Simulation summary

(101) surface of α-cristobalite SiO$_2$ with 4.9 Q³ silanols/nm², band of the O-H stretch of OH bonded to B and Hf (mixed with the O-H stretch of weakly hydrogen-bonded OH bonded to Si; one mode per cell) at the reacting site after the step B-O-H* + HfCl4 → B-O-HfCl3* + HCl (earlier: BCl3 binds at O-H and loses Cl as HCl, then H2O replaces the grafted group's Cl with OH, releasing HCl (twice)), A$_{cell}$ = 1.6 nm² | rev-vdW-DF2 (remark: not checked against measurements; the product may have lower forms) | infrared intensity (per cell, field normal to the surface): 11 km/mol
otherwise clean Si0.75Ge0.25(001)-2×1, band of the bend of SiH bonded to three Si (mixed with the bend of SiH bonded to Ge and two Si; 2 modes per cell) at the reacting site before the step H* + H* → H2(g) (at the two atoms of one dimer (Si-H and Si-H)), A$_{cell}$ = 2.4 nm² | DFT-PBEsol (remark: not checked against measurements) | infrared intensity (per cell, field normal to the surface): 0.0 km/mol
amorphous HfO2 with 6.7 OH per nm², band of the bend of OH bonded to two Hf (mixed with the antisymmetric Hf-O stretch of OH bonded to two Hf; the 3rd highest in wavenumber of 4 such; one mode per cell) at the reacting site after the step O-H* + HfCl4 → O-HfCl3* + HCl, 1.2 nm² cell | r2SCAN+rVV10 (remark: not checked against measurements; one small patch, and a learned potential made the glass; the product may have lower forms) | infrared intensity (per cell, field normal to the surface): 11 km/mol
amorphous InGaZnO4 with 6.9 OH per nm², band of the bend of OH bonded to two Zn (mixed with the bend of OH bonded to Ga and In; the lower in wavenumber of 2 such; one mode per cell) at the reacting site after the step O-H* + AlMe3 → O-AlMe2* + CH4, 1.2 nm² cell | rev-vdW-DF2 (remark: not checked against measurements; one small patch, and a learned potential made the glass; the product may have lower forms) | infrared intensity (per cell, field normal to the surface): 0.0 km/mol
Ru(0001), with a quarter layer of O in hcp hollows (2×2), band of the antisymmetric C-H stretch of CH3 bonded to Ru (2 modes per cell) at the reacting site after the step InMe3 → InMe2* + Me*, 1.0 nm² cell | rev-vdW-DF2 (remark: not checked against measurements; the product may have lower forms) | infrared intensity (per cell, field normal to the surface): 0.0 km/mol
(0001) surface of β-Si$_3$N$_4$ bearing 6.0 NH$_2$ and 6.0 NH per square nanometer, band of the bend of SiH bonded to two Cl and N (mixed with the bend of NH bonded to two Si; the higher in wavenumber of 2 such; one mode per cell) at the reacting site after the step N-H* + SiHCl3 → N-SiHCl2* + HCl, A$_{cell}$ = 1.5 nm² | r2SCAN+rVV10 (remark: not checked against measurements; the product may have lower forms) | infrared intensity (per cell, field normal to the surface): 27 km/mol
2×1-reconstructed (100) face of silicon with each row consisting of identically oriented NH$_2$–Si–Si–H dimers, band of the antisymmetric N-H stretch of weakly hydrogen-bonded NH2 bonded to Si (one mode per cell) at the reacting site after the step N-H* + MoO2Cl2 → N-MoO2Cl* + HCl, A$_{cell}$ = 1.2 nm² | r2SCAN+rVV10 (remark: not checked against measurements; the product may have lower forms) | infrared intensity (per cell, field normal to the surface): 1.0 km/mol
pristine Al(111) slab, band of the symmetric Al-Si stretch of Si bonded to three Al and two C (mixed with the motion of the slab's own bonds; one mode per cell) at the reacting site after the step SiMe3* → SiMe2* + Me* (earlier: SiMe3(NMe2) dissociates at its bond to NMe2), A$_{cell}$ = 1.1 nm² | DFT-PBEsol (remark: not checked against measurements; the product may have lower forms) | infrared intensity (per cell, field normal to the surface): 0.0 km/mol
bare Cu(110), band of the antisymmetric C-H stretch of CH3 bonded to N (4 modes per cell) at the reacting site after the step SiMe3(NMe2) → SiMe3* + NMe2*, 1.1 nm² cell | r2SCAN+rVV10 (remark: not checked against measurements; the product may have lower forms) | infrared intensity (per cell, field normal to the surface): 37 km/mol
2×1-reconstructed (100) face of germanium with each row consisting of identically oriented SH–Ge–Ge–H dimers, band of the rock of CH3 bonded to Si (mixed with the antisymmetric Si-C stretch of CH3 bonded to Si; bend of SH bonded to Ge; the 2nd highest in wavenumber of 3 such; 2 modes per cell) at the reacting site after the step S-H* + SiMe3(NMe2) → S-SiMe3* + HNMe2, A$_{cell}$ = 1.3 nm² | rev-vdW-DF2 (remark: not checked against measurements; the product may have lower forms) | infrared intensity (per cell, field normal to the surface): 2.5 km/mol
ZnS(110) (B3 structure) with a partially dissociated H$_2$S layer (1:1 with surface Zn, one-third present as SH + H), band of the wag of SH2 bonded to Zn (mixed with the rock of SH2 bonded to Zn; the higher in wavenumber of 2 such; one mode per cell) at the reacting site before the step S-H* + HfCl4 → S-HfCl3* + HCl, A$_{cell}$ = 1.2 nm² | DFT-PBEsol (remark: not checked against measurements; rough, from few k-points) | infrared intensity (per cell, summed over both in-plane directions): 14 km/mol
pristine Mo(110) slab, band of the rock of CH3 bonded to C (mixed with the wag of CH2 bonded to C and Zn; the 2nd highest in wavenumber of 5 such; one mode per cell) at the reacting site after the step ZnEt2 → ZnEt* + Et*, A$_{cell}$ = 1.1 nm² | rev-vdW-DF2 (remark: not checked against measurements; the product may have lower forms) | infrared intensity (per cell, field normal to the surface): 29 km/mol
otherwise hydrogen-terminated 4H-SiC(11-20) surface, band of the bend of SiH bonded to three C (mixed with the Si-C stretch of C bonded to four Si; the highest in wavenumber of 3 such; one mode per cell) at the reacting site after the step SiH4(g) → SiH3* + H* (at two bonded surface atoms (bare Si and bare C)), A$_{cell}$ = 1.1 nm² | r2SCAN+rVV10 (remark: not checked against measurements; the product may have lower forms) | infrared intensity (per cell, field normal to the surface): 70 km/mol
pristine Ir(111) slab, band of the antisymmetric deformation of CH3 bonded to Al and Ir (the higher in wavenumber of 2 such; one mode per cell) at the reacting site before the step Cl* + AlMe2* → AlMe2Cl (earlier: AlMe2Cl monomer dissociates at its bond to Cl), A$_{cell}$ = 1.0 nm² | r2SCAN+rVV10 (remark: not checked against measurements) | infrared intensity (per cell, field normal to the surface): 0.1 km/mol
Si$_{0.5}$Ge$_{0.5}$(100) dimer row with OH on Si and H on Ge in every dimer, alternating side to side, band of the Si-O stretch of OH bonded to Si (mixed with the bend of OH bonded to Si; motion of the slab's own bonds; the lower in wavenumber of 2 such; 2 modes per cell) at the reacting site before the step O-H* + Hf(NMe2)4 → O-Hf(NMe2)3* + HNMe2, A$_{cell}$ = 1.2 nm² | rev-vdW-DF2 (remark: not checked against measurements; one random arrangement of the alloy) | infrared intensity (per cell, field normal to the surface): 140 km/mol